According to r2SCAN+rVV10 on rescaled r2SCAN geometries, Cl trapped at a vacancy in Cu [Fm-3m] (remark: not checked against measurements; the small cell strains the interstitial, raising its energy) has a log₁₀(N_vac/N_host) for a trapped Cl fraction of 0.5 at T = 100 °C of -52.6, a log₁₀(N_vac/N_host) for a trapped Cl fraction of 0.5 at T = 400 °C of -29.8 and a log₁₀(N_vac/N_host) for a trapped Cl fraction of 0.5 at T = 800 °C of -19.2.